Relaxed structures from a DFT study of interstitial O near the interface of SiO2 on Si(111)

They can include metastable forms and reference structures, such as a clean host or a free molecule. Learned potentials proposed many of the starting structures, and made any amorphous part.

A periodic cell (H6O86Si182), relaxed in r2SCAN:
274
Lattice="11.5491 0 0 0 13.3358 0 -0.2515 0.7446 30.4363" pbc="T T T"
Si 9.557 3.62 0.548
Si 7.636 0.175 0.652
Si 11.439 0.278 0.683
Si 1.977 3.447 0.687
Si 0.043 6.898 0.748
Si 9.587 10.241 0.666
Si 1.865 10.276 0.715
Si 5.619 10.313 0.709
Si 3.791 0.385 0.766
Si 5.69 3.607 0.79
Si 3.77 6.933 0.76
Si 7.624 6.854 0.842
Si 7.659 2.458 1.362
Si 11.478 2.512 1.408
Si 7.599 9.163 1.371
Si 1.855 12.526 1.418
Si 1.91 5.71 1.48
Si 9.617 5.807 1.474
Si 11.503 9.141 1.486
Si 3.756 9.155 1.537
Si 5.682 12.52 1.487
Si 9.559 12.459 1.485
Si 5.675 5.816 1.588
Si 3.835 2.508 1.718
Si 7.658 2.504 3.756
Si 11.483 2.531 3.789
Si 1.883 5.799 3.845
Si 9.593 5.834 3.83
Si 7.626 9.187 3.767
Si 11.487 9.175 3.839
Si 1.854 12.534 3.791
Si 5.701 12.533 3.838
Si 9.561 12.512 3.837
Si 5.697 5.848 3.916
Si 3.779 9.181 3.876
Si 3.802 2.527 4.01
Si 1.833 1.406 4.629
Si 5.755 1.409 4.642
Si 9.566 1.415 4.6
Si 7.654 4.724 4.594
Si 11.495 4.726 4.639
Si 1.854 8.042 4.615
Si 5.719 8.087 4.638
Si 9.546 8.072 4.595
Si 3.769 11.425 4.607
Si 7.626 11.403 4.596
Si 11.491 11.411 4.606
Si 3.787 4.752 4.726
Si 1.84 1.43 6.983
Si 5.744 1.433 6.983
Si 9.564 1.45 6.973
Si -0.057 4.757 6.99
Si 7.654 4.76 6.956
Si 1.86 8.078 6.972
Si 5.721 8.104 6.994
Si 9.555 8.093 6.966
Si 3.781 11.449 6.957
Si 7.635 11.429 6.956
Si 11.488 11.438 6.961
Si 3.789 4.769 7.054
Si 3.79 0.344 7.732
Si 1.862 10.316 7.721
Si 5.7 10.338 7.745
Si 9.561 10.326 7.739
Si 7.651 0.316 7.758
Si 11.469 0.322 7.773
Si 1.854 3.649 7.79
Si 5.737 3.657 7.765
Si 9.562 3.676 7.793
Si 3.789 6.999 7.79
Si 7.639 6.976 7.773
Si 11.48 6.98 7.766
Si 7.642 0.344 10.11
Si -0.081 0.35 10.131
Si 3.793 0.377 10.084
Si 1.858 3.674 10.141
Si 5.744 3.679 10.112
Si -0.055 7.004 10.129
Si 3.791 7.006 10.142
Si 7.636 7.003 10.141
Si 1.87 10.339 10.065
Si 5.695 10.36 10.093
Si 9.565 10.353 10.095
Si 9.563 3.732 10.164
Si 7.624 9.249 10.841
Si 1.877 12.567 10.821
Si -0.084 2.584 10.919
Si 3.811 2.604 10.896
Si 7.66 2.566 10.91
Si 1.869 5.89 10.937
Si 5.705 5.882 10.935
Si -0.052 9.237 10.854
Si 3.777 9.238 10.889
Si 5.694 12.584 10.873
Si 9.541 12.57 10.919
Si 9.569 5.972 11.013
Si 3.776 9.24 13.24
Si -0.027 9.293 13.193
Si 7.613 9.305 13.174
Si 1.906 12.599 13.152
Si 5.661 12.624 13.221
Si -0.089 2.621 13.27
Si 7.683 2.595 13.262
Si 3.829 2.659 13.252
Si 1.881 5.898 13.306
Si 5.696 5.877 13.304
Si 9.521 12.585 13.281
Si 9.583 6.089 13.422
Si 1.896 1.498 13.849
Si -0.02 11.526 13.904
Si 5.725 1.507 14.014
Si 7.681 4.83 14.033
Si 1.851 8.123 14.042
Si 5.726 8.127 13.951
Si 3.773 11.453 14.04
Si 7.529 11.49 14.022
Si 9.574 1.47 14.115
Si -0.07 4.848 14.112
Si 3.773 4.817 14.239
Si 9.555 8.448 14.161
Si 1.903 1.363 16.13
Si 9.521 9.885 16.221
Si -0.126 11.338 16.216
Si 5.739 1.344 16.35
Si 5.69 8.055 16.269
Si 7.665 4.671 16.354
Si 1.879 8.036 16.403
Si 7.579 11.259 16.386
Si 3.735 11.365 16.412
Si 9.592 1.42 16.508
Si -0.058 4.799 16.472
Si 3.772 4.715 16.706
Si 0.029 13.584 17.016
Si 3.784 13.608 17.043
Si 1.749 10.253 17.09
Si 7.652 13.529 17.12
Si 1.764 3.458 17.207
Si 5.801 3.535 17.215
Si 5.596 10.162 17.247
Si 9.603 3.683 17.294
Si 3.833 7.069 17.308
Si 7.184 6.69 17.429
Si 0.094 6.956 17.461
Si 9.774 8.392 17.936
O 8.479 7.422 18.075
H 3.758 13.698 18.521
O 0.489 13.713 18.606
O 6.294 6.23 18.736
O 1.473 10.216 18.709
O 1.454 2.933 18.765
O 6.156 3.599 18.845
O 7.423 13.567 18.752
O 9.733 3.869 18.937
O 3.989 7.568 18.902
O 5.371 9.854 18.879
O 9.833 9.277 19.322
Si 1.105 1.55 19.548
Si 6.409 4.949 19.724
Si 0.405 6.671 19.753
Si 4.551 8.797 19.835
O 8.216 11.355 19.877
Si 8.035 12.952 20.102
H 1.379 5.668 20.225
O 10.423 6.166 20.18
Si 1.639 9.566 20.176
O 2.428 0.985 20.28
Si 9.507 4.809 20.251
O 0.83 8.161 20.313
O 7.9 5.026 20.353
O 9.455 13.64 20.401
O 3.218 9.432 20.49
Si 9.016 10.068 20.47
O 0.001 1.814 20.691
O 5.194 5.001 20.793
O 5.494 8.449 21.13
O 7.982 9.07 21.186
O 1.083 10.647 21.227
O 7.076 13.32 21.33
O 4.733 1.183 21.442
Si 10.552 0.799 21.465
O 9.945 4.072 21.602
O 10.028 10.608 21.588
Si 3.146 1.333 21.675
O 11.347 12.841 22.004
O 2.768 2.849 22.13
Si 6.656 9.064 22.101
Si -0.132 11.232 22.089
Si 6.002 0.672 22.294
Si 5.095 5.313 22.375
O 6.297 10.553 22.63
O 9.93 1.688 22.677
O 6.54 5.962 22.679
O 1.27 6.758 22.728
O 3.855 6.288 22.782
Si 10.396 3.241 22.894
O 2.643 13.664 22.853
O 6.622 1.895 23.15
O 0.423 3.242 23.116
H 0.664 7.407 23.093
O 5.043 3.969 23.267
O 5.523 12.91 23.359
Si 1.97 3.262 23.49
O 6.977 8.286 23.502
O 0.057 10.773 23.61
Si 2.482 6.233 23.666
Si 6.034 11.495 23.915
Si 6.947 6.757 24.013
Si 6.046 3.044 24.127
O 2.333 4.693 24.079
O 9.808 3.935 24.218
Si 2.277 0.605 24.416
O 2.35 2.199 24.649
O 8.361 6.191 24.593
O 7.299 3.834 24.739
O 0.759 13.505 24.697
O 4.846 10.953 24.857
O 7.346 11.704 24.855
H 9.878 12.955 24.882
Si 0.751 10.496 25.025
O 2.331 10.773 24.999
Si 8.649 4.648 25.059
O 5.744 6.484 25.079
O 2.403 7.026 25.082
O 0.612 8.924 25.324
O 5.188 2.504 25.388
O 3.315 13.158 25.375
Si 3.567 11.578 25.624
Si 11.117 12.967 25.655
Si 1.499 7.846 26.14
O 0.048 11.47 26.109
Si 7.562 11.946 26.445
O 9.043 4.612 26.626
Si 5.726 6.126 26.661
O 7.553 13.517 26.822
Si 5.115 3.067 26.908
O 8.966 11.265 26.887
O 10.926 13.913 26.941
O 5.787 4.544 26.956
O 0.365 7.057 27.007
O 7.058 6.859 27.173
O 2.519 8.516 27.204
O 3.78 11.374 27.217
O 6.391 11.244 27.28
O 4.395 6.679 27.363
O 3.625 3.18 27.497
O 5.911 2.024 27.84
O 8.472 2.382 27.845
O 10.922 3.114 27.777
O 10.635 9.318 27.786
O 1.539 1.709 27.927
Si 9.411 3.679 27.896
Si 7.329 1.278 27.989
Si -0.061 1.615 28.03
Si 3.814 8.018 28.039
O 4.961 9.151 27.986
Si 5.057 10.764 28.01
O 9.481 6.994 28.122
Si 10.916 7.737 28.096
O 8.06 9.167 28.144
Si 9.304 10.211 28.064
Si 7.97 7.557 28.273
Si 2.684 2.58 28.657
O 9.238 4.428 29.325
O 11.041 1.055 29.478
O 2.018 3.798 29.525
O 9.435 11.026 29.451
O 5.096 11.267 29.531
O 7.393 13.956 29.459
O 3.515 1.546 29.599
O 0.031 7.601 29.552
O 3.413 7.699 29.556
H 5.271 4.398 29.745
O 7.267 7.23 29.675
H 1.638 10.969 29.659

A periodic cell (H6O86Si182), relaxed in r2SCAN:
274
Lattice="11.5491 0 0 0 13.3358 0 -0.2515 0.7446 30.4363" pbc="T T T"
Si 9.551 3.629 0.544
Si 7.653 0.191 0.657
Si 11.447 0.285 0.703
Si 1.952 3.444 0.739
Si 0.036 6.907 0.722
Si 3.76 6.943 0.748
Si 1.87 10.276 0.719
Si 5.623 10.329 0.704
Si 9.593 10.257 0.664
Si 3.784 0.379 0.786
Si 5.683 3.602 0.804
Si 7.618 6.86 0.839
Si 7.66 2.464 1.373
Si 11.459 2.51 1.443
Si 7.605 9.168 1.36
Si 1.857 12.518 1.439
Si 1.902 5.717 1.471
Si 9.616 5.812 1.465
Si 11.505 9.141 1.478
Si 3.767 9.158 1.535
Si 5.696 12.529 1.486
Si 9.567 12.463 1.497
Si 5.668 5.817 1.577
Si 3.83 2.501 1.736
Si 7.674 2.484 3.765
Si 11.492 2.499 3.815
Si 1.894 5.777 3.837
Si 9.607 5.812 3.823
Si 11.503 9.149 3.831
Si 7.643 9.167 3.758
Si 1.872 12.504 3.809
Si 5.726 12.514 3.837
Si 9.58 12.486 3.843
Si 5.707 5.827 3.907
Si 3.801 9.161 3.873
Si 3.818 2.496 4.027
Si 9.576 1.382 4.611
Si 7.667 4.706 4.591
Si 11.509 4.701 4.634
Si 1.875 8.017 4.604
Si 9.562 8.048 4.589
Si 5.739 8.063 4.631
Si 3.799 11.401 4.611
Si 7.646 11.377 4.599
Si 11.507 11.378 4.61
Si 1.851 1.372 4.65
Si 5.775 1.382 4.654
Si 3.801 4.726 4.721
Si 1.874 1.37 7.007
Si 5.776 1.386 6.996
Si 9.588 1.392 6.975
Si -0.03 4.706 6.98
Si 3.817 4.722 7.049
Si 7.678 4.72 6.955
Si 1.894 8.031 6.957
Si 9.583 8.049 6.961
Si 5.753 8.062 6.987
Si -0.034 11.385 6.962
Si 3.827 11.403 6.961
Si 7.669 11.385 6.959
Si -0.036 6.928 7.742
Si 1.902 10.268 7.698
Si 9.589 10.275 7.748
Si -0.057 0.262 7.78
Si 3.835 0.286 7.761
Si 7.68 0.265 7.778
Si 1.883 3.597 7.784
Si 5.766 3.61 7.767
Si 9.587 3.616 7.768
Si 7.667 6.937 7.774
Si 3.823 6.951 7.778
Si 5.746 10.287 7.756
Si 1.927 10.275 10.033
Si -0.053 0.264 10.137
Si 3.857 0.292 10.122
Si 7.685 0.277 10.133
Si 1.895 3.599 10.131
Si 5.783 3.613 10.116
Si 9.597 3.639 10.125
Si -0.009 6.927 10.095
Si 3.837 6.941 10.128
Si 7.675 6.945 10.145
Si 5.765 10.289 10.108
Si 9.606 10.282 10.109
Si 0.012 9.161 10.802
Si 1.916 12.491 10.809
Si -0.051 2.499 10.896
Si 3.848 2.53 10.891
Si 7.699 2.503 10.928
Si 1.915 5.819 10.91
Si 5.748 5.816 10.932
Si 9.611 5.866 10.938
Si 3.832 9.175 10.861
Si 7.683 9.179 10.906
Si 5.771 12.495 10.935
Si 9.57 12.489 10.958
Si 0.047 9.183 13.125
Si 1.948 12.494 13.134
Si -0.051 2.497 13.241
Si 3.866 2.559 13.241
Si 3.843 9.171 13.2
Si 7.726 2.523 13.291
Si 1.936 5.816 13.273
Si 5.746 5.795 13.299
Si 9.648 5.905 13.311
Si 7.69 9.192 13.267
Si 5.794 12.49 13.306
Si 9.559 12.479 13.333
Si 1.93 1.389 13.825
Si 0.02 11.403 13.881
Si 5.772 1.413 14.002
Si -0.005 4.719 14.041
Si 1.94 8.046 14.006
Si 5.755 8.04 13.957
Si 9.67 8.185 14.028
Si 3.834 11.38 14.006
Si 9.61 1.376 14.137
Si 7.727 4.766 14.066
Si 3.821 4.729 14.211
Si 7.651 11.332 14.244
Si 1.862 1.276 16.104
Si 10.341 8.869 16.191
Si -0.085 11.101 16.167
Si 5.749 1.36 16.327
Si 5.596 8.033 16.264
Si -0.034 4.77 16.385
Si 7.729 4.772 16.414
Si 2.006 7.989 16.364
Si 3.74 11.389 16.352
Si 9.591 1.337 16.534
Si 3.79 4.65 16.668
Si 7.506 11.178 16.693
Si 1.856 10.224 17.025
Si 0.013 13.431 17.033
Si 3.788 13.62 17.022
Si 1.765 3.406 17.146
Si 0.026 7.054 17.107
Si 5.843 3.559 17.196
Si 7.594 13.52 17.181
Si 9.633 3.654 17.276
Si 3.835 6.972 17.338
Si 5.45 10.145 17.278
Si 7.13 6.831 17.5
Si 8.8 9.414 17.726
O 8.082 7.994 18.142
H 3.752 13.665 18.503
O 1.584 10.291 18.64
O 0.531 13.64 18.599
O 1.468 2.886 18.701
O 6.096 3.585 18.842
O 6.356 6.215 18.813
O 7.325 13.75 18.79
O 9.754 3.85 18.919
O 3.968 7.455 18.938
O 5.136 9.836 18.893
O 9.467 9.897 19.145
Si 0.071 6.896 19.447
Si 1.115 1.522 19.511
Si 6.386 4.899 19.757
H 1.106 5.899 19.821
O 10.16 6.297 19.946
Si 4.404 8.738 19.87
O 0.48 8.343 20.104
Si 1.5 9.615 20.098
Si 9.478 4.831 20.192
O 7.802 11.585 20.205
Si 7.922 13.191 20.165
O 2.43 1.007 20.297
O 9.466 13.628 20.287
O 7.869 4.864 20.41
O 3.018 9.254 20.532
Si 8.783 10.341 20.542
O -0.016 1.847 20.612
O 5.173 4.963 20.832
O 0.955 10.752 21.098
O 5.395 8.484 21.152
O 7.894 9.169 21.195
Si 10.5 0.869 21.379
O 7.139 13.829 21.387
O 4.692 1.399 21.526
O 10.132 4.259 21.542
O 9.911 10.762 21.595
Si 3.092 1.45 21.694
Si 11.346 11.335 22.04
O 11.289 12.95 22.018
O 2.631 2.963 22.081
Si 6.56 9.115 22.107
Si 5.962 0.89 22.373
Si 5.05 5.35 22.397
O 9.767 1.809 22.485
O 1.357 7.109 22.593
O 6.507 5.979 22.697
O 6.201 10.597 22.651
Si 10.322 3.307 22.823
O 3.829 6.36 22.758
O 2.613 13.79 22.888
H 0.636 7.604 22.989
O 0.304 3.111 23.216
O 6.545 2.027 23.345
O 5.521 12.989 23.285
O 4.928 4.063 23.368
Si 1.859 3.357 23.46
O 6.895 8.328 23.497
O 0.071 10.834 23.534
Si 2.421 6.389 23.579
O 2.071 4.861 23.912
Si 5.99 11.588 23.902
Si 6.899 6.805 24.021
O 9.648 3.996 24.106
Si 5.948 3.189 24.266
Si 2.264 0.759 24.451
O 2.37 2.363 24.638
O 8.332 6.289 24.603
O 0.748 13.659 24.747
O 7.307 11.786 24.842
H 9.853 13.114 24.843
O 7.195 3.995 24.866
O 4.798 11.098 24.864
O 2.354 7.101 25.042
Si 0.719 10.591 24.976
O 2.289 10.919 25.008
Si 8.605 4.74 25.062
O 5.703 6.51 25.092
O 0.593 9.022 25.29
O 3.296 13.301 25.408
O 5.11 2.632 25.521
Si 3.526 11.714 25.642
Si 11.079 13.075 25.638
O -0.035 11.552 26.033
Si 1.459 7.926 26.103
Si 7.515 12.011 26.438
O 9.102 4.677 26.601
Si 5.693 6.205 26.685
O 7.481 13.581 26.824
O 8.918 11.335 26.89
Si 5.094 3.173 27.044
O 0.318 7.134 26.959
O 10.874 13.948 26.973
O 5.774 4.645 27.088
O 7.016 6.981 27.157
O 2.466 8.583 27.19
O 3.742 11.478 27.232
O 4.344 6.759 27.345
O 6.35 11.285 27.258
O 3.603 3.276 27.617
O 8.452 2.449 27.781
O 10.92 3.147 27.79
O 10.604 9.383 27.77
O 1.528 1.732 27.906
O 5.901 2.107 27.942
Si 9.415 3.728 27.877
Si 7.32 1.344 28
Si -0.072 1.646 28.043
Si 3.757 8.087 28.031
O 4.896 9.226 27.985
Si 5.016 10.835 28.007
O 9.448 7.059 28.098
Si 10.885 7.799 28.069
Si 9.28 10.282 28.065
O 8.037 9.242 28.188
Si 7.944 7.63 28.274
Si 2.642 2.589 28.702
O 9.231 4.452 29.32
O 11.059 1.088 29.499
O 0.008 7.637 29.523
O 3.368 7.744 29.547
O 9.444 11.091 29.451
O 5.092 11.324 29.532
O 7.452 14.007 29.459
O 3.468 1.531 29.618
O 1.941 3.772 29.58
O 7.254 7.251 29.669
H 1.649 10.977 29.662
H 5.262 4.382 29.761

A periodic cell (H6O86Si182), relaxed in r2SCAN:
274
Lattice="11.5491 0 0 0 13.3358 0 -0.2515 0.7446 30.4363" pbc="T T T"
Si 9.535 3.631 0.547
Si 7.615 0.2 0.637
Si 11.431 0.285 0.685
Si 1.948 3.45 0.728
Si 0.028 6.899 0.719
Si 3.752 6.94 0.737
Si 1.855 10.275 0.705
Si 5.616 10.332 0.697
Si 9.585 10.261 0.657
Si 3.774 0.385 0.77
Si 5.668 3.6 0.796
Si 7.614 6.854 0.83
Si 7.595 9.165 1.345
Si 7.642 2.465 1.373
Si 11.449 2.511 1.426
Si 1.843 12.519 1.422
Si 1.894 5.718 1.473
Si 9.606 5.81 1.472
Si 11.491 9.137 1.468
Si 3.753 9.159 1.518
Si 5.673 12.527 1.494
Si 9.54 12.47 1.472
Si 5.658 5.816 1.565
Si 3.816 2.5 1.732
Si 7.62 9.157 3.746
Si 7.646 2.475 3.764
Si 11.469 2.497 3.803
Si 1.872 5.774 3.836
Si 9.585 5.806 3.827
Si 11.478 9.142 3.822
Si 1.846 12.498 3.797
Si 5.692 12.501 3.848
Si 9.547 12.48 3.824
Si 5.686 5.821 3.897
Si 3.774 9.154 3.86
Si 3.794 2.489 4.022
Si 1.824 1.366 4.637
Si 9.553 1.372 4.595
Si 7.642 4.698 4.587
Si 11.488 4.697 4.637
Si 1.848 8.015 4.601
Si 9.537 8.042 4.585
Si 5.712 8.058 4.621
Si 3.76 11.386 4.623
Si 7.619 11.363 4.593
Si 11.477 11.371 4.597
Si 5.746 1.371 4.655
Si 3.779 4.72 4.712
Si 7.645 4.707 6.949
Si 1.838 1.364 6.992
Si 5.738 1.367 6.996
Si 9.555 1.374 6.957
Si 3.785 4.714 7.039
Si 11.488 4.704 6.986
Si 1.855 8.026 6.956
Si 9.549 8.04 6.958
Si 5.716 8.051 6.977
Si 3.772 11.378 6.983
Si 7.632 11.36 6.957
Si 11.475 11.37 6.955
Si 9.556 3.596 7.75
Si 1.839 10.248 7.741
Si 7.648 0.24 7.758
Si 11.461 0.25 7.761
Si 3.788 0.271 7.756
Si 1.852 3.589 7.777
Si 5.73 3.597 7.755
Si 3.784 6.942 7.769
Si 7.629 6.927 7.763
Si 11.478 6.932 7.755
Si 5.704 10.27 7.765
Si 9.555 10.258 7.76
Si -0.085 0.254 10.114
Si 3.795 0.276 10.115
Si 1.86 3.594 10.124
Si 5.742 3.598 10.1
Si 9.561 3.604 10.102
Si -0.058 6.934 10.118
Si 3.787 6.931 10.116
Si 7.631 6.931 10.132
Si 1.834 10.244 10.095
Si 5.708 10.265 10.123
Si 9.562 10.26 10.129
Si 7.645 13.574 10.109
Si 1.858 12.475 10.836
Si -0.078 2.483 10.88
Si 3.81 2.517 10.88
Si 7.655 2.459 10.876
Si 1.867 5.814 10.909
Si 5.698 5.806 10.91
Si 9.566 5.83 10.897
Si -0.083 9.139 10.95
Si 3.765 9.155 10.874
Si 7.636 9.158 10.92
Si 5.71 12.485 10.909
Si 9.551 12.479 10.939
Si -0.066 2.487 13.225
Si 3.832 2.546 13.229
Si 7.675 2.453 13.222
Si 3.755 9.148 13.213
Si 1.861 12.458 13.171
Si 1.883 5.809 13.272
Si 5.693 5.795 13.272
Si 9.583 5.84 13.252
Si -0.095 9.133 13.332
Si 7.635 9.159 13.287
Si 5.708 12.488 13.271
Si 9.547 12.491 13.308
Si 1.906 1.367 13.838
Si 7.665 4.681 13.937
Si 5.725 1.394 14.013
Si -0.052 4.702 14.029
Si 5.68 8.044 13.959
Si -0.06 11.382 14.044
Si 3.771 11.351 14.02
Si 9.591 1.384 14.107
Si 1.864 8.023 14.058
Si 7.615 11.374 14.118
Si 3.774 4.727 14.189
Si 9.508 8.027 14.167
Si 1.974 1.365 16.121
Si 7.671 4.552 16.245
Si 5.636 7.97 16.27
Si 5.71 1.373 16.356
Si -0.026 4.702 16.377
Si 1.861 7.978 16.415
Si 3.706 11.317 16.358
Si -0.049 11.397 16.371
Si 9.657 1.396 16.498
Si 7.551 11.441 16.493
Si 3.772 4.722 16.641
Si 9.419 7.848 16.562
Si 3.814 13.533 17.048
Si 7.388 6.667 17.14
Si 1.786 10.18 17.146
Si 0.139 13.607 17.057
Si 1.828 3.457 17.152
Si 5.769 3.576 17.168
Si 9.624 3.649 17.243
Si -0.066 6.906 17.199
Si 7.647 13.677 17.162
Si 3.82 7.014 17.359
Si 5.951 9.871 17.622
Si 8.783 9.768 17.736
O 7.323 9.323 18.415
H 3.766 13.58 18.528
O 0.576 13.775 18.648
O 1.535 2.99 18.726
O 6.86 6.351 18.695
O 7.456 0.484 18.789
O 6.098 3.771 18.782
O 1.693 10.216 18.768
O 9.714 3.874 18.884
O 4.902 9.882 18.915
O 4.082 7.389 18.969
O 9.643 9.997 19.129
Si 0.082 6.805 19.532
Si 1.201 1.634 19.552
Si 6.516 5.079 19.659
Si 4.414 8.691 19.929
H 1.103 5.817 19.95
O 10.144 6.272 20.016
Si 9.476 4.794 20.212
O 0.481 8.269 20.153
Si 1.537 9.507 20.207
O 7.928 11.657 20.185
Si 8.031 13.264 20.178
O 2.536 1.105 20.293
O 9.554 13.747 20.357
O 7.883 4.813 20.482
Si 8.884 10.391 20.522
O 0.108 1.93 20.698
O 5.271 5.307 20.681
O 3.02 9.054 20.665
O 5.501 8.504 21.14
O 8.005 9.228 21.21
O 1.035 10.643 21.224
O 7.198 0.528 21.388
Si 10.641 0.909 21.437
O 10.149 4.181 21.526
O 4.764 1.443 21.56
O 9.983 10.816 21.604
Si 3.166 1.494 21.721
O -0.102 12.951 21.963
O 2.696 2.989 22.147
Si 6.655 9.164 22.096
Si -0.129 11.341 22.077
Si 5.158 5.5 22.284
Si 6.037 0.921 22.393
O 9.993 1.795 22.635
O 1.353 6.858 22.606
O 6.249 10.646 22.608
O 6.603 6.105 22.668
O 3.909 6.447 22.734
Si 10.415 3.355 22.875
O 2.665 13.804 22.88
H 0.585 7.285 22.991
O 5.084 4.116 23.118
O 0.403 3.416 23.278
O 5.585 13.02 23.301
O 6.623 2.045 23.378
Si 1.972 3.411 23.541
O 6.974 8.418 23.52
Si 2.533 6.371 23.609
O 0.052 10.909 23.606
Si 6.034 11.601 23.887
Si 6.963 6.886 24.025
O 9.659 4.035 24.114
O 2.41 4.841 24.082
Si 5.984 3.283 24.166
Si 2.276 0.739 24.439
O 8.383 6.351 24.626
O 2.355 2.331 24.682
O 0.755 13.635 24.704
O 7.2 4.081 24.836
O 4.831 11.101 24.833
O 7.347 11.767 24.838
H 9.874 13.057 24.856
O 2.392 7.189 25.01
Si 0.741 10.614 25.018
O 2.323 10.892 25.002
Si 8.623 4.789 25.065
O 5.743 6.56 25.065
O 0.58 9.048 25.32
O 5.032 2.818 25.383
O 3.308 13.283 25.398
Si 3.559 11.699 25.624
Si 11.105 13.076 25.64
Si 1.48 7.957 26.1
O 0.039 11.585 26.105
Si 7.556 11.992 26.432
O 9.092 4.686 26.609
Si 5.71 6.24 26.657
O 7.538 13.561 26.818
O 10.889 0.67 26.933
Si 5.077 3.226 26.946
O 8.956 11.307 26.878
O 0.356 7.133 26.953
O 5.781 4.683 27.071
O 7.028 7.012 27.147
O 2.478 8.614 27.196
O 3.781 11.471 27.212
O 4.351 6.79 27.303
O 6.386 11.273 27.257
O 3.608 3.296 27.583
O 5.894 2.098 27.754
O 8.453 2.453 27.798
O 10.918 3.175 27.813
O 10.636 9.376 27.791
O 1.534 1.757 27.911
Si 9.405 3.74 27.886
Si 7.306 1.352 27.953
Si -0.067 1.672 28.037
Si 3.768 8.098 28.027
O 4.915 9.23 28.014
Si 5.046 10.839 28.005
O 9.468 7.054 28.071
Si 10.91 7.785 28.063
Si 9.312 10.275 28.071
O 8.067 9.239 28.215
Si 7.968 7.627 28.272
Si 2.663 2.614 28.685
O 9.206 4.467 29.325
O 9.46 11.107 29.446
O 7.349 14.049 29.435
O 11.054 1.082 29.479
O 0.013 7.601 29.523
O 3.374 7.72 29.534
O 5.107 11.348 29.525
O 3.492 1.557 29.604
O 1.965 3.797 29.57
H 1.627 10.973 29.649
O 7.279 7.229 29.662
H 5.25 4.368 29.752
